ZrTa2C3 in P-3m1, no. 164, Sc(Ta) center, 1 in every 8 substituted; DFT (PBE); density of states N(E) averaged over approximately EF ± 0.4 eV 0.261 states/eV per atom
Al5P3N2 (11-20) in R3m, no. 160, film thickness 7.2 Å; DFT (PBE); calculated lowest direct bandgap 1.631 eV
LiAc4HgGe2 in R-3m, no. 166, Zn(Hg) center, 1 in every 4 substituted; DFT (PBEsol); density of states N(E) averaged over approximately EF ± 0.4 eV 0.829 states/eV per atom
Ge3H, sheet, with Br for the outermost H; DFT (PBE); calculated band gap Eg 0.25 eV
Sn3SiO8 in C2/m; rigid-ion Morse (force field); bulk elastic modulus 233 GPa
BAs in Fmm2, sheet, 2 layers; rVV10 (remark: doubtful: the cell's symmetry or starting geometry may have kept it from a lower structure); calculated band gap Eg 0.47 eV [experiment: bulk BAs (F-43m): band gap 1.8 eV (approximate value)]
Mg2Mn3O8 in C2/m, no. 12; DFT (r2SCAN); mean bond length at the Mg site for 6-fold coordination 2.128 Å
MgZnSe2 (11-20) in P3m1, no. 156, film thickness 6.1 Å; PET-OMAD-S (machine-learned potential); E_surf 0.40 J/m2
GaS in R-3m, no. 166, 2D sheet, 2 ML; r2SCAN+rVV10; ionization potential 6.19 eV [experiment: GaS (P63/mmc): ionisation energy 6.5 eV]
Zn3As2P4 in P-43m; DFT (r2SCAN); average volume per atom 20.3 A^3/atom
Sn6As3I2Cl in C2/m; DFT (PBE); unit-cell edge length a 7.487 Å; unit cell dimension b 12.99 Å; c 7.944 Å
InAlSeTe, 2D sheet; AM05 (remark: doubtful); ionization potential 4.74 eV
Al3BN4 in P-43m, no. 215; DFT (PBE); theoretical density 3.268 g/cm³; average distance from each atom to its closest neighbor 1.746 Å; unit-cell edge length a 4.219 Å; mean bond length at the B site for 4-fold coordination 1.661 Å; mean bond length at the Al site for 4-fold coordination 1.889 Å
InGa2AlO6 in R3, no. 146, neutral V(Ga) center (site 1 of 2), calculated in a cell of 40 atoms; DFT (PBEsol); total magnetic moment per cell 2.999 Bohr magnetons; largest on-site spin moment 0.344 Bohr magnetons
BaCaAl2Ga6 in C222, no. 21; MACE-MPA-0 (machine-learned potential); bulk elastic modulus 43 GPa
Sc3Hf3FeTe2 in Amm2, no. 38; DFT (r2SCAN) (remark: doubtful: it includes the strain energy of another functional's geometry); enthalpy of formation -0.53 eV per atom
Ga3PAsSb in P3m1, Te substituting for Sb, 1 in 4; DFT (LDA); calculated electronic gap between occupied and empty levels 0.000 eV
Ga3Sc2AlPN5 in P3, no. 143; r2SCAN+rVV10 (remark: doubtful: it includes the strain energy of another functional's geometry); enthalpy of formation -1.20 eV per atom
6H-BaTiO3, neutral V(Ti) center (site 2 of 2), vs. pure elements, 30 atoms/cell; MACE-MPA-0 (machine-learned potential); formation enthalpy 13.43 eV
W5S4Se2Te4 in Cm; PET-OMat-S+D3(BJ) (machine-learned potential); bulk elastic modulus 53 GPa
zinc-blende SiGe (1 1 0), H-terminated 9.9 Å slab; PET-OMAD-S (machine-learned potential); surface energy referenced to the bulk and molecular H2 0.228 J/m2
Mg3Cd, (0001) film, about 10 Å thick, with Pb for the outermost Cd; DFT (PBE); electron work function 3.70 eV
HfTi2Nb3C3N3 in Cm, no. 8; PW91 (remark: doubtful: it includes the strain energy of another functional's geometry); energy of mixing ΔE_mix (reference states: HfTi2Nb3N6 and HfTi2Nb3C6, both in space group C2/m) -56.15 meV atom⁻¹
AuCoAs2 (10-10) in P-3m1, no. 164, film thickness 13.3 Å; DFT (PBE); density of states N(E) averaged over approximately EF ± 0.2 eV 0.597 states/eV per atom